compound  space group  case  method  (1/ρ)(dρ/dT) of the phonon-limited resistivity at 300 K in r2SCAN with any SOC correction [% per K]
K2BaTe  I4/mmm  spin-orbit: if heavy  Ziman's formula (on r2SCAN's electron-phonon coupling, with PBEsol's spin-orbit correction)  0.338
orthorhombic HfTiN  Cmmm  -  Ziman's formula (on r2SCAN's electron-phonon coupling, with PBEsol's spin-orbit correction)  0.422
tetragonal Ta3Ga2  P4/mbm  spin-orbit: if heavy  Ziman's formula (on r2SCAN's electron-phonon coupling, with PBEsol's spin-orbit correction)  0.359
tetragonal Sc2SbTe  P4/mmm  spin-orbit: if heavy  Ziman's formula (on r2SCAN's electron-phonon coupling, with PBEsol's spin-orbit correction)  0.360